Formula, Symmetry, Theory, Result
Ba1 S3 Sn1, #62, HSE06+D3, calculated Eg 1.73 eV
Cu3 Nb1 O4, #65, DD-r²SCANH with spin-orbit coupling, lowest direct band-to-band transition energy minus band gap in DD-r2SCANH 0.51 eV